When RuCuAl2 in Cmme is calculated with HSE06 hybrid DFT (remark: doubtful: it includes the strain energy of another functional's geometry), the E_f is -0.60 eV atom⁻¹. We ran GGA-PBEsol on Mg2ZnCdIn2 in P-4m2, tetragonal (remark: doubtful: the cell and its end members may not have kept one structure) and found that its mixing energy relative to MgZnIn and MgCdIn in the F-43m structure is -1.290 meV atom⁻¹.